COV2 (R-3m) by HSE06 → computed band gap 0.07 eV
Mo4Ge3Si (R3) by r2SCAN → density 8.65 g/cm³, energy above competing phases 101 meV/atom, cohesive energy 4.99 eV/atom, states at Fermi level 0.66 per eV per atom
AgAl4 (R-3m) by r2SCAN → energy of formation -0.01 eV per atom
AsMnO6Y (P312), temperature: 300 by r2SCAN (remark: without scattering by spins) → lattice thermal conductivity in its best direction at 300 K by the Boltzmann equation in r2SCAN 15.19 W/(m K), mean lattice thermal conductivity with one isotope of each element at 300 K by the Boltzmann equation in r2SCAN 13.99 W/(m K), lattice thermal conductivity along a at 300 K by the Boltzmann equation in r2SCAN 15.19 W/(m K), lattice thermal conductivity along b at 300 K by the Boltzmann equation in r2SCAN 15.19 W/(m K), lattice thermal conductivity along c at 300 K by the Boltzmann equation in r2SCAN 11.55 W/(m K)
calcium metatantalate (CaTa2O6) (Pmn21) by r²SCANh → net moment 0.00 μB per atom
H4Si3 (I-42d) by r2SCAN → net moment 0.00 μB per atom
OsRuS2Te2 (Pc) by optB86b-vdW → density 9.11 g/cm³, energy above competing phases 92 meV/atom
As4Ge2MgZn (I-4), wavelength: 670, thickness: 2500, diameter: 30, bias: 5, gap: HSE06, bands: semilocal by AMSET (on r²SCAN's bands) → mobility of electrons in the photodiode 4398.7 cm²/(V s), mobility of holes in the photodiode 438.7 cm²/(V s)
LuO6Ra2Ta (R-3m) by PBE0 → electronic permittivity 4.15, lowest optical vibration at Γ 65 cm⁻¹, highest vibration at Γ, with the longitudinal shift 816 cm⁻¹
HfLu4Mo3O14 (R-3) by r²SCAN+U → energy of formation -3.14 eV per atom
Ge3InP (Imm2) by r²SCAN+rVV10 → net moment 0.00 μB per atom
Co4S3Sb6Sn3 (R-3), (01-12) slab, NM calculation by r2SCAN (remark: may be polar) → surface energy 0.93 J/m²
Ga5Sc3 (Pnma) by r2SCAN → width of the hyperbolic range of photon energy 0.00 eV, chroma C* 4, lightness L* 80, redness a* -1, yellowness b* 4, least plasma energy over polarisations 2.54 eV
Al4Zn (I4/m) by revTPSS → energy of formation 0.02 eV per atom
Hg2Ni3O8 (C2/m), temperature: 900, bands: hse06, carriers: electrons, doping: 19 by strained cells' levels (r²SCAN, without spin-orbit coupling) → electrons' deformation potential 2.8 eV
BaMgSnWO6 (R3m) by r2SCAN → energy of formation -2.51 eV per atom